Y2Ni3RuP4 (P-4m2, #115) | DFT-r2SCAN | total magnetic moment per atom: 0.1 Bohr magnetons per atom
Pu(PO4)F (Pnma, #62) | r²SCAN+U | total magnetic moment per atom: 0.6 Bohr magnetons per atom